First-principles data

At the GGA-PBEsol level, tetragonal Ba6SnGeO2 (No. 123) ((1,1) superlattice) shows an E_f of -1.44 eV/atom.

According to EAM (force field), Fe2Pd4CuAg (P4/mmm) (1 + 1 superlattice) has a compression modulus of 159 GPa.